DFT results

## OH⁻ + C DEA channel of gaseous C(OH)
B2GP-PLYP-D3(BJ)//ωB97X-D3(BJ) results
remark: not checked against measurements
thermochemical threshold energy at 0 K: 3.71 eV

## the gas-phase dissociative electron attachment e⁻ + GeH(OMe)3 → GeH(OMe)2⁻ + OCH3
PBE0-D3(BJ)//ωB97X-D3(BJ) results
remark: not checked against measurements
thermochemical threshold energy at 0 K: 1.62 eV

## gas-phase ion-pair dissociation e⁻ + SiCl(OH)2 → Si(OH)2⁺ + Cl⁻ + e⁻
ωB97M-V//ωB97X-D3(BJ) results
remark: not checked against measurements
thermochemical threshold energy at 0 K: 8.11 eV

## reaction AgCl(NH3)(g) + e⁻ → AgCl⁺(g) + NH3(g) + 2e⁻
CCSD(T)//ωB97X-D3(BJ) results
remark: not checked against measurements
thermochemical threshold energy at 0 K: 11.23 eV

## gas-phase dissociative attachment (e + TaCl5(OH2) → H2O + TaCl5⁻)
B2GP-PLYP-D3(BJ)//ωB97X-D3(BJ) results
remark: not checked against measurements
thermochemical threshold energy at 0 K: -1.74 eV

## gas-phase dissociative electron attachment e⁻ + BH2(iPr) → BH(iPr)⁻ + H
B2GP-PLYP-D3(BJ)//ωB97X-D3(BJ) results
remark: not checked against measurements; a ground state's spin is unsure
thermochemical threshold energy at 0 K: 4.31 eV

## dissociative attachment of a free electron to AlHF2 (gas phase, products AlF2⁻ and H)
ωB97M-V//ωB97X-D3(BJ) results
remark: not checked against measurements
thermochemical threshold energy at 0 K: 1.63 eV

## gas-phase dissociative ionization e⁻ + BMe(NEt2) → B(NEt2) + CH3⁺ + 2 e⁻
B2GP-PLYP-D3(BJ)//ωB97X-D3(BJ) results
remark: not checked against measurements
thermochemical threshold energy at 0 K: 12.69 eV

## gas-phase dissociative attachment (e + ZrCl3(OSiH3) → SiH3O + ZrCl3⁻)
B2GP-PLYP-D3(BJ)//ωB97X-D3(BJ) results
remark: not checked against measurements; a ground state's spin is unsure; spin-contaminated
thermochemical threshold energy at 0 K: 4.55 eV

## gas-phase ion-pair formation e⁻ + MoCp2(OMe) → MoCp2⁺ + OCH3⁻ + e⁻
PBE0-D3(BJ)//ωB97X-D3(BJ) results
remark: not checked against measurements
thermochemical threshold energy at 0 K: 6.96 eV

## the gas-phase dissociative electron attachment e⁻ + RuI(CO)3 → RuI(CO)2⁻ + CO
ωB97M-V//ωB97X-D3(BJ) results
remark: not checked against measurements; unsure, as CCSD(T) disagrees
thermochemical threshold energy at 0 K: -1.31 eV

## the gas-phase dissociative ionization e⁻ + HfF4(PH3) → HfF4 + PH3⁺ + 2 e⁻
r2SCAN-D4//ωB97X-D3(BJ) results
remark: not checked against measurements
thermochemical threshold energy at 0 K: 10.08 eV

## gas-phase ion-pair dissociation e⁻ + AsOI2 → AsOI⁺ + I⁻ + e⁻
CCSD(T)//ωB97X-D3(BJ) results
remark: not checked against measurements
thermochemical threshold energy at 0 K: 6.84 eV

## gas-phase dissociative attachment (e + B(SiH3)Cl2 → SiH3 + BCl2⁻)
B2GP-PLYP-D3(BJ)//ωB97X-D3(BJ) results
remark: not checked against measurements
thermochemical threshold energy at 0 K: 2.39 eV

## gas-phase ion-pair formation e⁻ + MoO2(OiPr) → MoO2⁻ + OiPr⁺ (rearranged) + e⁻
B2GP-PLYP-D3(BJ)//ωB97X-D3(BJ) results
remark: not checked against measurements
thermochemical threshold energy at 0 K: 8.42 eV

## dissociative attachment of a free electron to SiBr2I (gas phase, products SiBrI⁻ and Br)
B2GP-PLYP-D3(BJ)//ωB97X-D3(BJ) results
remark: not checked against measurements
thermochemical threshold energy at 0 K: 0.67 eV

## gas-phase electron-impact dissociative ionization Co(SiH3)(CO)3 + e⁻ → SiH3⁺ + Co(CO)3 + 2e⁻
B2GP-PLYP-D3(BJ)//ωB97X-D3(BJ) results
remark: not checked against measurements; the double hybrid and the other functionals disagree; spin-contaminated
thermochemical threshold energy at 0 K: 12.15 eV

## the gas-phase ion-pair formation e⁻ + AgCl(C2H4) → AgCl⁻ + C2H4⁺ + e⁻
r2SCAN-D4//ωB97X-D3(BJ) results
remark: not checked against measurements
thermochemical threshold energy at 0 K: 9.84 eV

## the gas-phase dissociative electron attachment e⁻ + nHexNH2 → CH3CH2CH2CH2CH2CHNH2 + H⁻, parent molecule: hexylamine
B2GP-PLYP-D3(BJ)//ωB97X-D3(BJ) results
remark: not checked against measurements
thermochemical threshold energy at 0 K: 3.29 eV

## the gas-phase dissociative electron attachment e⁻ + Ru(allyl)I(CO)3 → RuI(CO)3⁻ + allyl
PBE0-D3(BJ)//ωB97X-D3(BJ) results
remark: not checked against measurements
thermochemical threshold energy at 0 K: -0.39 eV

## gas-phase dissociative ionization e⁻ + AlMe(Me-amd) → Al(Me-amd) + CH3⁺ + 2 e⁻, Me-amd: N,N'-dimethylacetamidinato
r2SCAN-D4//ωB97X-D3(BJ) results
remark: not checked against measurements
thermochemical threshold energy at 0 K: 12.31 eV

## gas-phase dissociative ionization e⁻ + PH2(SiMe3) → PH2⁺ + SiMe3 + 2 e⁻
r2SCAN-D4//ωB97X-D3(BJ) results
remark: not checked against measurements
thermochemical threshold energy at 0 K: 13.17 eV

## gas-phase dissociative ionization e⁻ + MoCpCl(CO)3 → MoCpCl(CO)2⁺ + CO + 2 e⁻
PBE0-D3(BJ)//ωB97X-D3(BJ) results
remark: not checked against measurements
thermochemical threshold energy at 0 K: 8.49 eV

## gas-phase dissociative ionization e⁻ + AlMe2(CH2SiMe3) → AlMe(CH2SiMe3)⁺ (rearranged) + CH3 + 2 e⁻
B2GP-PLYP-D3(BJ)//ωB97X-D3(BJ) results
remark: not checked against measurements
thermochemical threshold energy at 0 K: 9.13 eV